Calculations on an ordered monolayer of the aminosilane C14H16F17NSi (O-H* + R-SiMe2(NMe2) → O-SiMe2R* + HNMe2, R = 1H,1H,2H,2H-perfluorodecyl) on hydroxylated (11̄02) surface of α-Al₂O₃, with 4.1 terminal and 4.1 bridging OH per square nanometre (surface density 2.05 molecules per nm², 1 in each cell) with rev-vdW-DF2 (remark: not checked against measurements) yield an energy of reaction per attached molecule starting from the unfunctionalised substrate and the gas (negative if downhill) of -1.57 eV and a monolayer formation energy per unit area from the uncoated surface and the gas (negative if favourable) of -3.2 eV/nm².

With HSE06 hybrid DFT, we obtain for oxygen vacancy near the a-Hf₀.₅Zr₀.₅O₂/a-SiO₂ interface (z = 0.3 Å into amorphous Hf₀.₅Zr₀.₅O₂, with z = 0 at interface 1) (remark: one site in one model; a metastable level; a lower structure may be missing; this method missed its lab check) a thermodynamic charge-state transition energy (+2/+1) measured from the valence band top of amorphous Hf₀.₅Zr₀.₅O₂ of 4.09 eV.